amorphous In-Zn oxide (In:Zn = 1:2), O atom (of a hydroxyl; neighbours Zn at 2.07 Å (which has 4 O), In at 2.17 Å (5 O), Zn at 2.21 Å (4 O); H at 0.974 Å; 0.97 Å from the defect) at an O vacancy holding two H (charge +2; as one H on metal and a hydroxyl; the missing O was bonded to 2 In and 2 Zn; nearest metals In at 2.1 Å, Zn at 2.1 Å, Zn at 2.4 Å, In at 2.8 Å and Zn at 3.0 Å); LAK ΔSCF on r2SCAN geometries (remark: a learned potential made the glass; without the cell's charged background, about 0.2 eV higher per unit of positive charge); core-electron binding energy shift ΔCEBE of O 1s from the O mean in the defect-free film 1.97 eV
gallium zinc oxide (amorphous, 1 Ga per 1 Zn), O atom (bonded to 2 Ga and 1 Zn; 3.51 Å from the defect) at interstitial H (charge -1; as a hydroxyl; nearest metals Zn at 2.4 Å, Zn at 2.5 Å, Ga at 2.6 Å, Ga at 2.8 Å and Zn at 3.0 Å); DFT (r2SCAN) (remark: such values missed their lab check; a learned potential made the glass; metals trap two of the electrons; includes a lasting rearrangement of the glass); ¹⁷O quadrupole coupling constant (C_Q) -5.06 MHz; asymmetry ηQ of the quadrupole coupling tensor 0.87
reaction Co(EtCp)2(g) + 5 HCHO(g) → Co(s) + 2 cyclo[C(CHCH3)CHCHCHCH](g) + 5 CO(g) + 6 H2(g); ωB97M(2) with measured sublimation enthalpies (remark: the same calculation in ωB97M-V missed its lab check); reaction enthalpy ΔH at T = 298 K 3.34 eV
polar orthorhombic (Pca21) ZrO2 with Gd on 12.5% of the cation sites and compensating vacancies on 3.12% of the O sites, (001) epitaxial film, biaxial strain of +2%, alloy modelled by one Zr28Gd4O62 SQS, spatially uniform switching where the spacer layers turn polar and the polar layers turn into spacers; r2SCAN+rVV10 (remark: a more distorted form of the stress-free polar phase is lower; 4f levels left out); volume per cation site at the transition state 35.81 Å^3; calculated band gap (at the transition state) 3.93 eV
single cobalt adatom at a close-packed step of Pd(100); transition-state theory on r2SCAN+rVV10 with PBEsol's prefactor (remark: this method missed its lab check on barriers; the slab's magnetism may be an artefact); jump rate per path parallel to the step at its foot, 25 °C 280 s⁻¹; jump rate per path parallel to the step at its foot, 100 °C 33000 s⁻¹; jump rate per path parallel to the step at its foot, 250 °C 7.6e+06 s⁻¹; jump rate per path parallel to the step at its foot, 400 °C 1.5e+08 s⁻¹
first transition state in the aqueous oxidation of the Si-H bond of SiH(SiH3)(OH)-H (a cluster model of silicon) by H2O2, 3 further explicit waters, etchant at 1 mol/L, multistep oxidation; at this point: Si-O forms and H transfer; B3LYP-D4/C-PCM; r(Si–H_leaving) 1.490 Å; imaginary frequency magnitude 231 cm-1; internuclear distance of the nascent Si–O bond 1.976 Å; entering group–reaction centre–leaving group angle 87 °
the aqueous cleavage of the Ge-O bond of GeF3-OSi(OH)3 (a cluster model of a silicate of Ge) by HF with H3O⁺, 3 further explicit waters, etchant at 1 mol/L, its parts already together, associative path; B3LYP-D4/C-PCM (remark: this method missed its lab check); free-energy increase ΔG at 25 °C between the two states identified by ωB97M-V as setting the barrier 34.6 kJ mol⁻¹
reaction Ni(EtCp)2* → Ni(cyclo[C(CHCH3)CHCHCHCH])(EtCp)* + H* on Ni/Si-terminated NiSi(111) precovered with 2.6 N(CH3)2 per nm², supercell area of 1.54 nm²; rev-vdW-DF2 (remark: this method missed its lab check on clean surfaces' barriers); intrinsic activation energy of the surface step, from the adsorbed reactant 1.09 eV; ΔEa,app (covered − clean), with gas-phase reference states 0.68 eV